Within r²SCAN, a neutral vacant Ir site (Va_Ir) (site 1 of 2) in Mo12Ir2PtAl [Pmm2] (32-atom supercell, elemental reference states) is found to have an E_f of 3.26 eV.

The (0001) surface of Ru3Ir [P63/mmc] (8.6 Å film) was studied in HSE, where its D(E) averaged from about 0.2 eV below to about 0.2 eV above EF equals 0.743 states/eV per atom.

Within GGA-PBEsol, a neutral Sn-on-Ga antisite in La5Ga2Sn [I4/mcm] (32-atom cell) is found to have a D(E) averaged from about 0.4 eV below to about 0.4 eV above EF of 1.126 states/eV per atom.

Within r2SCAN+D4, a neutral vacant Ga site (Va_Ga) in Li2TlGaSe4 [I-4] (64-atom supercell, elemental reference states) (remark: doubtful: it includes the strain energy of another functional's geometry) is found to have an E_f of 4.28 eV.

S on the O site (S_O) in Sc6Al2O [Fm-3m] (1 of 4 replaced) was studied in GGA-PBEsol, where its D(E) averaged from about 0.4 eV below to about 0.4 eV above EF equals 0.948 states/eV per atom.

Within HSE, a neutral vacant Rh site (Va_Rh) in CaYRh2 [P4/mmm] (supercell size: 32 atoms) is found to have a D(E) averaged from about 0.4 eV below to about 0.4 eV above EF of 0.304 states/eV per atom.

Within PET-OMat-S (machine-learned potential), RhGa4Al [I4/mcm] is found to have an incompressibility of 89 GPa.

Within PBEsol+DMFT, the (110) surface of FeBiO4 [I41md] (4.8 Å film) is found to have a calculated VBM–CBM gap of 0.46 eV.

the Ir2CoZn(110) surface [P4mm] (7.6 Å thick film) was studied in HSE, where its D(E) averaged from about 0.2 eV below to about 0.2 eV above EF equals 0.471 states/eV per atom, its spin polarisation of the electronic states near the Fermi level equals 2.11 % and its maximum local spin moment equals 2.104 μB.

MgLaZn2In [I-4m2] was studied in rev-vdW-DF2 (remark: doubtful: it includes the strain energy of another functional's geometry), where its heat of formation equals -0.38 eV per atom.

Within HSE12s, Sc8ZrN6 [R-3] is found to have a D(E) averaged from about 0.4 eV below to about 0.4 eV above EF of 0.305 states/eV per atom.

Within r²SCAN, Cd on the Ag site (Cd_Ag) in AgGaPtO4 [Imma] (1 of 4 replaced) is found to have a total spin moment ms of the cell of 0.958 μB and a maximum local spin moment of 0.204 μB.

Within GGA-PBEsol, Fe on the Co site (Fe_Co) in CaCoNiGe2 [I-4m2] (1 of 5 replaced) is found to have a ΔE_sub of 0.29 eV.

The (110) surface of Fe2Ni3Cu [P4/mmm] (7.0 Å film) was studied in HSE (remark: doubtful: it includes the strain energy of another functional's geometry), where its surface energy equals 1.74 J/m².

Within GGA-PBEsol, the (11-20) surface of WC-type HfS [P-6m2] (11.7 Å film) is found to have a D(E) averaged from about 0.2 eV below to about 0.2 eV above EF of 0.658 states/eV per atom.

the ordered MgGe0.5Si0.5O3(010) surface [P2_1/c] (5.0 Å thick film) was studied in HSE, where its ionization potential (IP) equals 7.13 eV.